Q: What does PBEsol give for a (11-20)-oriented surface of ZrCrCN [R3m] (9.4 Å thick) (remark: not the ground state; doubtful)?
A: The γ_surf is 2.45 J/m^2.

Q: What does r2SCAN+SOC give for a (10-10)-oriented surface of GaY6As2 [P-62m] (6.8 Å thick)?
A: The E_vac − EF is 2.95 eV.